Calculated properties

[r2SCAN meta-GGA] HfCoZn3 (space group P21/m): interband ε2 at 3 eV = 16, interband ε2 at 5 eV = 8.8